{"formula": "TaTiSi₂", "sg": "Cmmm, no. 65", "case": "under biaxial strain of +1.6% in the (010) plane, other dimensions fixed", "xc": "DFT-PBEsol", "density of states within about 0.2 eV of the Fermi energy [states/eV per atom]": 0.532}
{"formula": "NaYNi₄Si₂", "sg": "P6̄m2, no. 187", "xc": "DFT (LDA)", "density of states within about 0.2 eV of the Fermi energy [states/eV per atom]": 0.593}
{"formula": "NaAu4Sb2", "sg": "R-3m", "xc": "DFT-PBE", "mean atomic volume [Å3/atom]": 23.4}
{"formula": "WC-type VN", "sg": "P6̄m2, no. 187", "xc": "DFT (LDA)", "total density of states (TDOS) at E_F [states/eV per atom]": 0.145}
{"formula": "ThCo₃", "sg": "R3̄m, no. 166", "case": "(0001) in-plane biaxial strain of +0.5%", "xc": "PET-OMat-S (machine-learned potential)", "mean atomic volume [Å3/atom]": 14.9}
{"formula": "AlGa3P3As", "sg": "Cm", "xc": "HSE06@PBE", "theoretical bandgap energy [eV]": 2.14}
{"formula": "Ga-II", "sg": "I4̄3d, no. 220", "case": "+3% strain along the [110] axis, no transverse cell relaxation", "xc": "DFT-PBE", "density of states within about 0.2 eV of the Fermi energy [states/eV per atom]": 0.452, "uniaxial stress (tension positive) [GPa]": 2.001}
{"formula": "MnNbS₄", "sg": "Amm2, no. 38", "xc": "DFT (LDA)", "net magnetic moment μ [μB per atom]": 0.00}
{"formula": "PtPdSi2", "sg": "Pmn21", "xc": "DFT-PBE", "mean atomic volume [Å3/atom]": 15.4}
{"formula": "D023 ZrAl3", "sg": "I4/mmm", "case": "at 2 GPa", "lab value": "ZrAl3 (I4/mmm) at ambient pressure: melting point = 1580 °C", "xc": "DFT-r2SCAN", "density of states within about 0.2 eV of the Fermi energy [states/eV per atom]": 0.247, "melting temperature [K]": 2005}
{"formula": "Sn3CO8", "sg": "C2", "xc": "DFT-PBEsol", "average of the 4 shortest interatomic distances from the Sn site [Å]": 2.053}
{"formula": "WMo3S8", "case": "sheet, +4.5% uniaxial strain along a shortest lattice vector, other dimensions held", "xc": "DFT-PBEsol", "conduction band minimum below the vacuum level [eV]": 4.49}